DFT results

Q: What does r2SCAN+rVV10 give for the reaction CoCp(CO)2 → Co(C5H5)(CO)* + CO* (dissociative adsorption) on uncovered Pd(111) surface (1.05 nm² surface cell) (remark: r2SCAN+rVV10's magnetism here may be an artefact)?
A: The d(Co–C) at the TS (bond cleaved) is 2.28 Å and the lower bound on the magnitude of the imaginary frequency at the transition state is 280 cm^-1.

Q: What does ωB97M-V/C-PCM//B3LYP-D4 give for Si–O bond cleavage in SiF3-OHf(OH)3 (hafnium silicate cluster model) by HF2⁻ in aqueous solution (1 M etchant, 3 more waters treated explicitly, associative channel) (remark: this method missed its lab check; includes the metal's uptake of water; the metal may hold too few waters; forms with a further bridge, which can be much lower, were left out)?
A: The relative free energy ΔG of the adduct INT3 at 25 °C with the separated reactants as reference is -113.9 kJ mol⁻¹, the Gibbs free energy of the fourth transition state (Si-O bond cleavage) relative to the separated reactants at 25 °C is -64.2 kJ mol⁻¹ and the relative Gibbs energy of the post-reaction complex (25 °C, separated reactants as zero) is -100.7 kJ mol⁻¹.

Task: estimate the ωB97X-D3(BJ) result for the transition state of the gas-phase protolysis InCp + HI → InI + CpH (singlet-state reaction).
Answer: length of the developing hydrogen–carbon bond 1.62 Å and MBO of the forming H–C bond 0.26

Task: estimate the hybrid DFT (HSE06) result for the Au_{Ga} defect in cubic GaAs (charge 0, spin 1, about C3v symmetry, nucleus: As with 3 Ga at 2.42 to 2.43 Å and 1 Au at 2.47 Å, 2.47 Å from the atom with the most spin) (remark: the ground state is unsure; sensitive to the k-mesh).
Answer: spin density integrated over the atom's Voronoi cell 0.028 electrons, PAW-sphere s spin population of the atom -0.002 electrons, p-projected spin magnetization within the atom's PAW sphere 0.012 electrons and d-orbital spin population in the atom's PAW sphere 0.003 electrons

Task: estimate the HSE06-D3(BJ)//r2SCAN+rVV10 result for the etch step (*Ge)2(*GeH)Si(OH) + HF(g) + HF(g) → (*Ge)(*GeH)SiF(OH) + *GeH + HF(g) (HF breaking the Si-Ge back bond, with a second HF as the proton's relay) on Si0.5Ge0.5(100) with each Si–Ge dimer capped by OH at Si and H at Ge, alternating sides along the row (Si site with initial bond lengths Si-O 1.66 Å and Si-Ge 2.39, 2.39, 2.46 Å, breaking the 2.39 Å bond, 1.22 nm² cell) (remark: not checked against measurements; one random arrangement of the alloy).
Answer: ΔE_ads of the co-adsorbed reactant pair (negative if favorable) -1.29 eV, reaction energy from separated reactants to separated products -0.52 eV, energy of reaction for the most favourable site examined, with reactants and products at infinite separation -0.68 eV and reaction energy from separated reactants to adsorbed products -0.82 eV

Q: What does DFT (PBEsol) give for the band of the Hf-O stretch of O bonded to Hf and Si (mixed with the motion of the slab's own bonds; one mode per cell) at the reacting site after the step O-H* + HfCl4 → O-HfCl3* + HCl on Si(111), with one OH on each top Si atom (1.2 nm² cell) (remark: an idealized termination; the product may have lower forms)?
A: The mean bond length ⟨r⟩ of the stretching bonds is 1.951 Å.

Q: What does r2SCAN-D4//ωB97X-D3(BJ) give for gaseous Ru(CO)2(tBu-dad) (name: dicarbonyl(1,4-di-tert-butyl-1,4-diazabutadiene)ruthenium) (remark: the singlet is spin-contaminated, so the true gap is probably about twice this; a ground state's spin is unsure)?
A: The ΔE_elec(singlet − triplet) is 0.01 eV.

Q: What does RPBE//rev-vdW-DF2 give for the SiH3–H bond-breaking step SiH4* → SiH3* + H* on Si-terminated NbSi2(10-12) with 7.8 CH3O nm⁻² preadsorbed (surface cell area 1.53 nm²) (remark: the surface itself rearranges; the layer rearranges into a higher form than its reference, and a lower one may exist; no saddle was found on the path; it binds differently on the clean surface)?
A: The adsorbate-induced change in the proposed pathway's maximum energy with respect to the clean surface (gas reference) is 1.48 eV.

Task: estimate the harmonic transition-state theory on r2SCAN+rVV10//rev-vdW-DF2 result for the reaction CHNH2* → CNH2* + H* on Al-terminated Ni2Al3(10-11) (remark: the same calculation in rev-vdW-DF2 missed its lab check on barriers).
Answer: log₁₀ of the forward rate constant k_f (s⁻¹) at 200 °C -0.2, log₁₀ of the forward rate constant k_f (s⁻¹) at 300 °C 2.2, log₁₀ of the forward rate constant k_f (s⁻¹) at 400 °C 3.9 and log10 of the reverse rate coefficient in s⁻¹ per surface site at 300 °C, for unit coverages of the reacting species -0.2

Task: estimate the DFT (r2SCAN) result for an In atom (bonded to 6 O; 3.43 Å from the defect) at an O vacancy holding one H (charge +1; as H on metal; the missing O was bonded to 1 In and 2 Ga; nearest metals Ga at 1.7 Å, Ga at 2.2 Å, In at 2.3 Å, In at 3.0 Å and Zn at 3.4 Å) in amorphous InGaZnO_x (In/Ga/Zn molar ratio 2/1/1) (remark: such values missed their lab check, which had only other elements; a learned potential made the glass).
Answer: C_Q(¹¹⁵In) -176 MHz and EFG asymmetry parameter η 0.47

Task: estimate the PBEsol on rescaled r2SCAN geometries result for the P_{i} defect in ZrN [Fm-3m, cubic] (minimum-energy P_N kick-out configuration, P adjacent to 1 N, N host atoms displaced from lattice sites, P delivered from PH3 with release of H2) (remark: not checked against measurements).
Answer: energy of solution ΔE_sol (ZPE not included) 5.77 eV and dissolution energy with r2SCAN zero-point correction 5.63 eV

Task: estimate the ωB97M-V/C-PCM//B3LYP-D4 result for the aqueous cleavage of the Si-N bond of Si(SiH3)2(NH2)-NHSiH3 (a cluster model of silicon-rich nitride) by F⁻ (3 further explicit waters, etchant at 1 mol/L, associative path) (remark: this method missed its lab check; the change with temperature is unreliable; rough, as its top isn't a saddle; ωB97M-V's Si-N barriers are far below those from measured etch rates).
Answer: log₁₀(k_TST/s⁻¹) per bond (80 °C, [etchant] = 1 M) -0.8

Q: What does hybrid DFT (HSE06) give for S_{C}–Ti_{Si} in 4H-SiC (4H polytype, charge +1, spin 1/2, on the quasi-cubic site of C and the quasi-cubic site of Si, about Cs symmetry, nucleus: Ti with 4 C at 1.97 to 2.40 Å, 1 S at 2.39 Å and 1 Si at 2.64 Å, part of the defect and with the most spin) (remark: transition-metal guests' couplings missed their lab check; not fully relaxed; the orbital term is left out, and may be large)?
A: The dipolar hyperfine constant T for ⁴⁷Ti (A∥ = a_iso + 2T) is 12.0 MHz.

Task: estimate the DFT (PBEsol) result for a single Co adatom on the Co/Ta(110) surface alloy with 25% Co in the top layer (remark: not checked against measurements; a lower route may have been missed; it's partly embedded in the top layer; functionals disagree on its spin; the added element's arrangement is assumed).
Answer: lowest-barrier direction's hop activation energy 1.399 eV and barrier for replacement of a surface-layer atom by the adatom (exchange process) 0.033 eV

Task: estimate the DFT (r2SCAN) result for a vanadium-on-tungsten substitution in WSi2 [I4/mmm, tetragonal] (chemical potentials bounded by the elemental phases or spontaneous vacancy formation, competing compounds not considered) (remark: not checked against measurements; may not be converged with the cell's size).
Answer: V impurity formation energy in the W-rich limit, referenced to bulk V -0.50 eV and V impurity formation energy in the Si-rich limit, referenced to bulk V -1.43 eV

Q: What does PBEsol ΔSCF on r2SCAN+rVV10 geometries give for a surface N atom (bonded to 3 Al, and to Hf of the adsorbate; 0.1 Å above the adsorbate-free surface's top heavy atom) beside intact adsorbed Hf(NEtMe)4 on clean AlN(10-10) surface (coverage = 0.59/nm2) (remark: its lab check passed, but had no case like this; partly dissociated, with a bond stretched by over 18%; at best metastable, as a reacted form is lower)?
A: The N 1s BE (vs. E_vac of the adsorbate-free surface, one-point calibration to experiment) is 401.73 eV and the N 1s binding energy shift relative to the substrate peak is 0.37 eV.